Formula, Symmetry, System, Method, Result
Zr4Co3Ni, "Im-3m, no. 229", (110) facet, DFT (r2SCAN), surface formation energy 1.85 J/m²
LaCo2GeC, Cmcm, -, DFT (r2SCAN), density 7.60 g/cc; formation energy with respect to competing phases 76 meV per atom; cohesive energy of the solid 5.30 eV per atom; total density of states (TDOS) at E_F 0.39 per eV per atom